ordered Na0.5Li0.5CuSn2Te2Se (space group P3m1) | HSE | volume: 27 Å³/atom
Rh2NiO4 (space group Imma) | r²SCAN+U | volume: 11 Å³/atom